Simulation summary

Mg5Co6Al (Immm) by r2SCAN meta-GGA -> density of states within about 0.4 eV of the Fermi level 0.547 states/eV per atom, spin polarisation near the Fermi level -38.04 %, shear modulus (Hill average) 46.23 GPa, Young's modulus (Hill average) 116.8 GPa, largest spin moment on one atom 1.638 μB, Poisson's ratio (Hill average) 0.263
IrTl2AsO8 (Cmmm) by LAK -> density of states within about 0.4 eV of the Fermi level 0.071 states/eV per atom, spin polarisation near the Fermi level 22.10 %, largest spin moment on one atom 1.183 μB
HfTi2Cu4Si4 (Imm2), +0.5% biaxial strain in the (010) plane by r2SCAN meta-GGA -> density of states within about 0.4 eV of the Fermi level 0.484 states/eV per atom, energy relative to the unstrained cell 0.472 meV/atom, mean in-plane stress, positive in tension 1.426 GPa
MgCdSc3Ag (I4/mmm), +1% biaxial strain in the (110) plane by r2SCAN meta-GGA -> density of states within about 0.4 eV of the Fermi level 0.876 states/eV per atom, energy relative to the unstrained cell 1.392 meV/atom, mean in-plane stress, positive in tension 1.000 GPa
W2Au10Zn3Pd (Amm2), -1.5% biaxial strain in the (001) plane, other dimensions held by BEEF-vdW -> density of states within about 0.4 eV of the Fermi level 0.485 states/eV per atom
YNi7Al4 (Pm) by DFT (PBEsol) -> density of states within about 0.4 eV of the Fermi level 0.493 states/eV per atom
eta-manganese(II) nitride, no spin by DFT (PBEsol) -> density of states within about 0.4 eV of the Fermi level 1.599 states/eV per atom, energy relative to the ferromagnetic start 169.2 meV per Mn atom
Hf3Ta2WN6 (P3m1), -1.5% uniaxial strain along [11-20] by DFT-LDA -> density of states within about 0.4 eV of the Fermi level 0.313 states/eV per atom